r2SCAN predicts that the neutral Mg_Nb defect (site 2 of 2) in MgZrNb2O8 (C2) (24-site supercell, all Δμ = 0 relative to the elemental phases) has a formation energy of 8.3 eV.